First-principles data

monoclinic Cs3VO(CO3)(O2)2 [Cm], holes; HSE06 with spin–orbit coupling (remark: The holes are so heavy that they may hop rather than move in bands, which the calculation assumes); peak relaxation-time-normalized power factor at 300 K: 3.2 ×10¹⁰ W/(m K² s); peak relaxation-time-normalized power factor at 600 K: 2.0 ×10¹⁰ W/(m K² s); peak relaxation-time-normalized power factor at 900 K: 1.5 ×10¹⁰ W/(m K² s)
Sn3(PO4)F3 [R3], electrons; HSE06 with spin–orbit coupling; peak relaxation-time-normalized power factor at 300 K: 27 ×10¹⁰ W/(m K² s); peak relaxation-time-normalized power factor at 600 K: 49 ×10¹⁰ W/(m K² s); peak relaxation-time-normalized power factor at 900 K: 56 ×10¹⁰ W/(m K² s)